Formula, Symmetry, System, Method, Remark, Result
a-InGaZnO4 with OH coverage of 6.9 nm⁻², -, "C atom (in C7H11NZr; bonded to 3 H and N; one of 2 alike) of the adsorbed product of the step O-H* + O-Zr(C5H5)(NMe2)2* → (O)2Zr(C5H5)(NMe2)* + HNMe2 (earlier: ZrCp(NMe2)3 binds at O-H and loses NMe2 as HNMe2), 0.86 nm⁻² coverage", r2SCAN+rVV10, "one small patch, and a learned potential made the glass; the surface is metastable, as it has a lower form; the product may have lower forms", "length of the shortest carbon–hydrogen bond 1.09 Å; largest bond length d(C–H) 1.10 Å; carbon–nitrogen bond length 1.47 Å; height along the surface normal, measured from the adsorbate-free slab's topmost heavy atom 0.4 Å"
gas-phase dissociation BMe2(CH2SiMe3) → BMe(CH2SiMe3) + CH3, -, -, B2GP-PLYP-D3(BJ)//ωB97X-D3(BJ), not checked against measurements, BDE at 0 K 4.31 eV
amorphous In-Ga-Zn-O (In:Ga:Zn = 1:1:2), -, "O atom (neighbours Ga at 1.86 Å (which has 4 O), Zn at 2.06 Å (4 O), In at 2.12 Å (6 O), In at 2.23 Å (6 O)), undefected host, quenched structure no. 5, broadening width 1 eV, energies corrected to reproduce the experimental peak in ZnO", r2SCAN with a full core hole, not checked against measurements; a learned potential made the glass, absolute height of the 1st of 2 peaks in the oxygen K-edge absorption spectrum 1.21 Mb; O K-edge absorption cross section at the 2nd of 2 peaks 0.90 Mb
amorphous phase of TiSi2O6, -, "one CO2 molecule, site of lowest insertion energy in one supercell, nearest atom of the unperturbed glass 2.62 Å from its center, tightest contact O–Ti 2.28 Å", r2SCAN on r2SCAN+rVV10 geometries, "not checked against measurements; a learned potential made the glass; bonds of the glass change; for the intact gas, which may also react with the glass; counted from a lower form of the glass", "binding energy of the dissolved species in the host (free gas as zero, negative if bound) 0.01 eV"
borophosphosilicate glass with three B and two P to 14 Si (modelled as Si28B6P4O75), -, "reaction Si-O + HCl → Si-Cl + H-O of one molecule with one Si-O bond, lowest found in a search over such bonds", r2SCAN+rVV10, this method missed its lab check on reaction energies; the glass is a bond-switching model, reaction energy relative to the gas-phase molecule and the pristine glass (negative = exothermic) -0.30 eV
"V_O–H complex near the a-HfO2/a-SiO2 interface, model 2", -, "0.3 Å deep in a-HfO2, measured from interface 1", r2SCAN meta-GGA, one site in one model; a lower structure may be missing; the passivant doesn't stay bonded at the defect; an unsure charge correction; not checked against measurements, detachment energy of hydrogen as a free atom when the Fermi level lies at the valence band edge of amorphous HfO2 4.16 eV
Ge-centred dangling bond with Si₂Ge back-bonds near the SiO2/Si0.5Ge0.5(001) interface with Si0.5Ge0.5 at its own relaxed lattice constant, -, "1.4 Å into the Si0.5Ge0.5 from interface 1, total charge 0, reaction: Ge• + H2O → Ge-OH + H", RPBE, "one path at one site in one model; the released atom ends up bonded, not free; more than one step, with one saddle converged; not checked against measurements", "activation barrier in the forward direction 1.46 eV; activation energy for the reverse reaction, Ea,r 0.65 eV"
"bare Si(100), with buckled dimers (p(2×2))", -, "gain peak (mostly the rock of CH3 bonded to N; the lower in wavenumber of 2 such) in the infrared difference spectrum (after less before, reacting groups only, field normal to the surface, 20 cm-1 line width) of the step SiMe3(NMe2) → SiMe3* + NMe2*, 1.2 nm² cell", r2SCAN+rVV10, not checked against measurements; the product may have lower forms, infrared intensity per cell of a single line as high as the gain peak 2.2 km/mol
clean Pt(111) surface, -, "O atom (in O2; bonded to O, and to 2 Pt of the surface) of reacted O3 (split into O2 (on Pt) and O (on Pt)), 0.94 nm⁻² coverage", RPBE ΔSCF on r2SCAN+rVV10 geometries, other products may be lower, "O 1s binding energy (referenced to the Fermi level, calibrated to one measured line) 531.44 eV"
"chlorinated α-Al2O3(0001), with 5.1 terminal Cl and 5.1 bridging OH per nm²", -, "N atom (in C9H24HfN3; bonded to 2 C and Hf) of the adsorbed product of the step O-H* + Hf(NEtMe)4 → O-Hf(NEtMe)3* + HNEtMe, coverage 0.73 per nm²", r2SCAN+rVV10, the product may have lower forms, "length of the shortest nitrogen–carbon bond 1.45 Å; largest bond length d(N–C) 1.48 Å; nitrogen–hafnium bond length 1.99 Å; height along the surface normal, measured from the adsorbate-free slab's topmost heavy atom 2.0 Å"
amorphous In-Ga-Zn-O (In:Ga:Zn = 2:3:1), -, "O atom (bonded to 2 In and 1 Ga; 2.85 Å from the defect) at an O vacancy (charge +2; the missing O was bonded to 2 In, 1 Ga and 1 Zn; nearest metals In at 2.3 Å, Zn at 2.3 Å, In at 2.9 Å, Ga at 2.9 Å and Ga at 3.4 Å)", r2SCAN meta-GGA, "not checked against measurements; a learned potential made the glass; without the cell's charged background, about 0.2 eV higher per unit of positive charge; with the core hole its sign may differ", initial-state O 1s core-level shift (CLS) from the mean O binding energy in the defect-free film -0.06 eV; initial-state O 1s core-level shift (CLS) from the same atom's binding energy in the pristine structure 0.08 eV
one B atom on free-standing monolayer 1H-MoS2 with O in place of one S of the upper face, -, at a site where it displaces an atom of the sheet, r2SCAN+rVV10, bonds of the sheet break open, height above the sheet's mid-plane 1.58 Å; in-plane radial distance r from the defect center 0.20 Å; minimum B(guest)–O(sheet) distance 1.23 Å; minimum B(guest)–Mo(sheet) distance 2.38 Å
homogeneous gas reaction in which HfI4 and SiH2Cl2 swap ligands to yield HfHI3 and SiHCl2I, -, -, transition-state theory with Eckart tunneling on r2SCAN-D4//ωB97X-D3(BJ), not checked against measurements, base-10 logarithm of the limiting high-pressure rate constant k∞ in cm³ molecule⁻¹ s⁻¹ at 100 °C -29.8; base-10 logarithm of the limiting high-pressure rate constant k∞ in cm³ molecule⁻¹ s⁻¹ at 200 °C -26.7; base-10 logarithm of the limiting high-pressure rate constant k∞ in cm³ molecule⁻¹ s⁻¹ at 300 °C -24.6; base-10 logarithm of the limiting high-pressure rate constant k∞ in cm³ molecule⁻¹ s⁻¹ at 400 °C -23.1
wurtzite AlN, P63mc, "Ge on Al's site next to Y on Al's site, charge 0, spin 1/2, about C1 symmetry, nucleus: Y with 5 N at 2.16 to 2.93 Å, part of the defect, 2.92 Å from the atom with the most spin", HSE06 hybrid DFT, this charge is never the stable one, Voronoi spin population of the atom 0.119 electrons; s-orbital spin population in the atom's PAW sphere 0.004 electrons; p-projected spin magnetization within the atom's PAW sphere 0.042 electrons; d contribution to the site's PAW-sphere spin magnetisation 0.065 electrons; atomic f spin population ρf (PAW sphere) 0.012 electrons
bare (010) facet of β-phase Ga2O3, -, "band of the antisymmetric Si-C stretch of CH3 bonded to Si (mixed with the rock of CH3 bonded to Si; one mode per cell) at the reacting site after the step SiMe3(NMe2) → SiMe3* + NMe2*, 1.4 nm² surface cell", r2SCAN+rVV10, such values missed their lab check in r2SCAN+rVV10; the product may have lower forms, harmonic frequency 681 cm-1; harmonic frequency with H replaced by D 569 cm-1
4H-SiC, -, "phosphorus-on-silicon substitution adjacent to a beryllium-on-silicon substitution, 4H polytype, charge 0, C1 symmetry, atom: the defect's P, with 4 C as neighbours", r2SCAN meta-GGA, -, "largest eigenvalue of the on-site force-constant matrix (all other atoms held fixed) 32.5 eV/Å²; on-site IFC (intermediate axis, other atoms fixed) 30.1 eV/Å²; smallest eigenvalue of the on-site force-constant matrix with all other atoms held fixed 28.1 eV/Å²"